In on Al's site near the interface of Al2O3 on As-terminated In0.5Ga0.5As(001) (a-Al2O3, 5.1 Å from interface 1 = upper As-terminated In0.5Ga0.5As(001) surface in contact with Al2O3, 5×O coordination) was studied in HSE (remark: one site in one model; one charge is only metastable; the glass itself may hold the carrier; includes a wider rearrangement of the stack; not converged with the cell's size; this method missed its lab check), where its transition level above valence band of In0.5Ga0.5As (0/-1) equals 1.21 eV, its transition level below conduction band of In0.5Ga0.5As (0/-1) equals -0.69 eV, its transition level above valence band of amorphous Al2O3 (0/-1) equals 5.08 eV, its transition level below conduction band of amorphous Al2O3 (0/-1) equals 0.36 eV, its transition level above valence band of In0.5Ga0.5As (0/-2) equals 0.78 eV and its transition level below conduction band of In0.5Ga0.5As (0/-2) equals -0.26 eV.